crystal & symmetry & system & theory & remark & transverse orbital magnetoresistance Δρ/ρ (averaged over three axes, with field times mean free path at 100 T nm) [%] & transverse orbital magnetoresistance Δρ/ρ (averaged over three axes, with field times mean free path at 1000 T nm) [%] & longitudinal orbital magnetoresistance Δρ/ρ (averaged over three axes, with field times mean free path at 100 T nm) [%] & longitudinal orbital magnetoresistance Δρ/ρ (averaged over three axes, with field times mean free path at 1000 T nm) [%] \\
\hline
orthorhombic Sc$_4$NCl$_6$ & #55 & crystal structure from r2SCAN, cell edges c, a, b in order of increasing length & r2SCAN + Boltzmann transport with a constant mean free path & not checked against measurements & 1.3 & 44 & 1.6 & 56 \\
rhombohedral Zr$_3$O & #167 & relaxed using the r2SCAN functional & PBEsol + Boltzmann transport with a constant mean free path & not checked against measurements & 2.9 & 75 & 1.1 & 15 \\